Compound  Space group  System  Functional  Average nearest-neighbor distance ⟨dNN⟩ [Å]  Vertical distance between the film's topmost and bottommost nuclei [Å]  Shortest interatomic distance [Å]
Al₂CO  No. 187  (112̄0)-oriented surface, 6.9 Å slab  r²SCAN  1.917  5.535  1.869